Simulation summary

Q: What does r2SCAN meta-GGA give for K2TiOF4 [P4/mmm]?
A: The net moment is 0.00 μB per atom.

Q: What does r2SCAN meta-GGA give for Ga3BO6 [Cm, monoclinic]?
A: The calculated least direct gap is 4.10 eV.

Q: What does r2SCAN meta-GGA give for KCa4Ta3S12 [I-42d]?
A: The density is 3.40 g/cm³, the energy above competing phases is 56 meV/atom and the cohesive energy is 5.05 eV/atom.

Task: estimate the r2SCAN meta-GGA result for Pb3Zn17S17 [P3m1, trigonal].
Answer: volume 20.7 Å³ per atom

Q: What does Boltzmann equation in PET-MAD, on a structure that the potential relaxed and DFT didn't give for BaB2S4 [Cccm] (temperature: 300)?
A: The share of the lattice thermal conductivity that is tunnelling between modes at 300 K by the Boltzmann equation in a learned potential is 2 %, the share of the heat-carrying phonons' scattering that is by four-phonon collisions at 300 K by the Boltzmann equation in a learned potential is 4 % and the free path beyond which half of the heat is carried at 300 K by the Boltzmann equation in a learned potential is 25.6 nm.

Q: What does r2SCAN+rVV10 give for Ba2ZnSi2O7 [C2/c, monoclinic]?
A: The net moment is 0.00 μB per atom.

Task: estimate the HSE06 hybrid DFT result for half-Heusler LiInSn [F-43m, cubic].
Answer: calculated least direct gap 0.12 eV

Q: What does r2SCAN+rVV10 give for TlC2O2 [C2/m, monoclinic]?
A: The volume is 14.9 Å³ per atom.